Computed values

We ran DD-r2SCANH with spin-orbit coupling on stetindite (CeSiO4) and found that its computed band gap is 3.6 eV.